- Sc4PtIn3 (P4/mmm), neutral Sc vacancy (12-fold site), 32-atom cell, from the pure elements: r²SCAN (remark: doubtful) defect formation energy 1.4 eV
- Zr4RhGa (I422), neutral vacancy on the Rh sublattice, 24 atoms per supercell, pure elements as reference: HSE06 (remark: doubtful: it includes the strain energy of another functional's geometry) defect formation energy 2.8 eV
- In4Al3Sb7 (Cm), neutral vacancy on the In sublattice (site 1 of 4), 42 atoms per supercell, pure elements as reference: r2SCAN+rVV10 (remark: doubtful: it includes the strain energy of another functional's geometry) defect formation energy 2.6 eV
- Ba2CuBiO6 (I4/mmm), neutral Cu vacancy, 40-atom cell, from the pure elements: HSE06 (remark: doubtful: it includes the strain energy of another functional's geometry) defect formation energy 5.7 eV
- Au4CuInSn6 (R3), neutral vacancy on the Au sublattice (site 4 of 4), 24 atoms per supercell, pure elements as reference: MS1 (remark: doubtful: it includes the strain energy of another functional's geometry) defect formation energy 1.0 eV
- Y4RuPt3 (P4/mmm), neutral Ru-on-Y antisite (14-fold site), 32 atoms per supercell, pure elements as reference: PBEsol defect formation energy 3.5 eV
- HfTi3VN5 (Cm), neutral interstitial H, 30 atoms per supercell, pure elements as reference: PBEsol defect formation energy 1.9 eV
- LaAgOSe (P4/nmm), neutral interstitial H, 32 atoms per supercell, pure elements as reference: PET-OMat-S (machine-learned potential) defect formation energy 1.3 eV